Calculated properties

r2SCAN predicts that barium strontium niobium oxide (Ba7Sr8NbO16) (space group R-3m, #166) has a bulk modulus of 84 GPa.
r2SCAN predicts that scandium hafnium nitride (ScHf6N8) (space group Fm-3m, #225) has a resistivity times mean free path of 17.6 10⁻¹⁶ Ω m², a resistivity times mean free path, along the best axis of 17.6 10⁻¹⁶ Ω m², a resistivity times mean free path, along the worst axis of 17.6 10⁻¹⁶ Ω m² and a spin polarisation of the current, negative for the minority spin of 0.00 %.
r2SCAN+rVV10 gives beta-AlLuB4 a calculated band gap of 0.00 eV.
r2SCAN gives InTbGe2O7 (space group C2/c, #15) a bulk modulus of 139 GPa.